## InCd₃Hg₃ (I4mm, #107), (107) facet
r2SCAN results
surface energy: 0.47 J/m2

## GeSbSe₃ (R3̄, #148), (0001) facet
r2SCAN+rVV10 results
surface energy: 0.15 J/m2